Computed values

Q: What does r2SCAN+rVV10 give for Ga-substituted wurtzite Al0.83Sc0.17N (8.33% cation-site substitution) (stress-free, one quasi-random Al36Sc8Ga4N48 cell, single domain) (remark: this method missed its lab check)?
A: The piezoelectric coefficient d33 is 9.6 pm/V, the piezoelectric coefficient d31 is -3.7 pm/V, the piezoelectric coefficient d15 is -2.8 pm/V and the thin-film piezoelectric coefficient d33,f along c, substrate-clamped is 6.40 pm/V.

Q: What does r2SCAN+rVV10 give for wurtzite GaN with 16.7% Ca and 16.7% Ge on the cation sublattice (stress-free, one quasi-random Ga32Ca8Ge8N48 cell, single domain) (remark: this method missed its lab check)?
A: The piezoelectric coefficient d33 is 4.7 pm/V, the piezoelectric coefficient d31 is -2.3 pm/V, the piezoelectric coefficient d15 is -4.5 pm/V and the thin-film piezoelectric coefficient d33,f along c, substrate-clamped is 3.05 pm/V.

Task: estimate the HSE06 result for wurtzite GaN with a Sc cation site fraction of 16.7% and every dopant column along c fully occupied (stress-free, Ga40Sc8N48 cell, single domain) (remark: the same calculation in r2SCAN+rVV10 missed its lab check).
Answer: piezoelectric coefficient d33 5.2 pm/V, piezoelectric coefficient d31 -2.2 pm/V, piezoelectric coefficient d15 -3.1 pm/V and thin-film piezoelectric coefficient d33,f along c, substrate-clamped 3.66 pm/V

Task: estimate the LDA result for polar orthorhombic (Pca21) Hf0.5Zr0.5O2 with Y on 12.5% of the cation sites, Ge on 6.25% of the cation sites and compensating vacancies on 3.12% of the O sites (stress-free, one quasi-random Hf13Zr13Y4Ge2O62 cell, single domain, axis 1 the long one and 3 along the polarization as counted from fluorite) (remark: not checked against measurements; functionals disagree widely).
Answer: piezoelectric coefficient d33 -8.1 pm/V and thin-film piezoelectric coefficient d33,f along c, substrate-clamped -7.55 pm/V

Q: What does r²SCAN give for B-substituted wurtzite GaN (12.5% cation-site substitution) (stress-free, one quasi-random Ga42B6N48 cell, single domain) (remark: the same calculation in r2SCAN+rVV10 missed its lab check; functionals disagree widely)?
A: The piezoelectric coefficient d33 is 0.4 pm/V and the thin-film piezoelectric coefficient d33,f along c, substrate-clamped is 0.10 pm/V.

Task: estimate the HSE06 result for wurtzite Al0.75Sc0.25N with Ga on 50% of the cation sites (stress-free, one quasi-random Ga24Sc12Al12N48 cell, single domain) (remark: the same calculation in r2SCAN+rVV10 missed its lab check).
Answer: piezoelectric coefficient d33 9.5 pm/V, piezoelectric coefficient d31 -3.8 pm/V, piezoelectric coefficient d15 -2.9 pm/V and thin-film piezoelectric coefficient d33,f along c, substrate-clamped 6.11 pm/V

Task: estimate the HSE06 result for wurtzite GaN with 8.33% Mg and 8.33% Ti on the cation sublattice (stress-free, one quasi-random Ga40Mg4Ti4N48 cell, single domain) (remark: the same calculation in r2SCAN+rVV10 missed its lab check).
Answer: piezoelectric coefficient d33 3.8 pm/V, piezoelectric coefficient d31 -1.7 pm/V, piezoelectric coefficient d15 -2.7 pm/V and thin-film piezoelectric coefficient d33,f along c, substrate-clamped 2.75 pm/V

Q: What does LDA give for wurtzite Al0.67Sc0.33N with Ga on 33.3% of the cation sites (stress-free, one quasi-random Sc16Al16Ga16N48 cell, single domain) (remark: the same calculation in r2SCAN+rVV10 missed its lab check)?
A: The piezoelectric coefficient d33 is 20.1 pm/V, the piezoelectric coefficient d31 is -7.6 pm/V, the piezoelectric coefficient d15 is -3.3 pm/V and the thin-film piezoelectric coefficient d33,f along c, substrate-clamped is 10.58 pm/V.

Q: What does PBEsol give for wurtzite AlN with Sc on 41.7% of the cation sites (stress-free, one quasi-random Al28Sc20N48 cell, single domain) (remark: uncertain, as one strain is very soft; functionals disagree widely)?
A: The piezoelectric coefficient d33 is 67.1 pm/V.

Q: What does HSE06 give for wurtzite AlN with 12.5% Li and 25% Si on the cation sublattice (stress-free, one quasi-random Al30Si12Li6N48 cell, single domain) (remark: the same calculation in r2SCAN+rVV10 missed its lab check)?
A: The piezoelectric coefficient d33 is 5.5 pm/V, the piezoelectric coefficient d31 is -2.1 pm/V, the piezoelectric coefficient d15 is -2.3 pm/V and the thin-film piezoelectric coefficient d33,f along c, substrate-clamped is 4.29 pm/V.

Q: What does r2SCAN+rVV10 give for Gd-substituted polar orthorhombic HfO2 with Gd on 6.25% of cation sites and 1.56% of the O sites vacant to compensate it (stress-free, one quasi-random Hf30Gd2O63 cell, single domain, axis 1 the long one and 3 along the polarization as counted from fluorite) (remark: not checked against measurements)?
A: The piezoelectric coefficient d33 is -2.4 pm/V, the piezoelectric coefficient d31 is -2.1 pm/V, the piezoelectric coefficient d32 is -2.1 pm/V, the piezoelectric coefficient d15 is -2.4 pm/V, the piezoelectric coefficient d24 is 6.6 pm/V and the thin-film piezoelectric coefficient d33,f along c, substrate-clamped is -3.72 pm/V.

Task: estimate the r2SCAN+rVV10 result for Co-substituted polar orthorhombic HfO2 with Co on 9.38% of cation sites and 4.69% of the O sites vacant to compensate it (stress-free, one quasi-random Hf29Co3O61 cell, single domain, axis 1 the long one and 3 along the polarization as counted from fluorite) (remark: not checked against measurements).
Answer: piezoelectric coefficient d33 -2.1 pm/V, piezoelectric coefficient d31 1.4 pm/V, piezoelectric coefficient d32 -2.3 pm/V, piezoelectric coefficient d15 2.6 pm/V, piezoelectric coefficient d24 13.5 pm/V and thin-film piezoelectric coefficient d33,f along c, substrate-clamped -2.44 pm/V